First-principles data

Task: estimate the r2SCAN+rVV10 result for Ba3Ta2CrO9 (barium tantalum chromium oxide) (P-3m1, no. 164).
Answer: heat of formation -3.21 eV/atom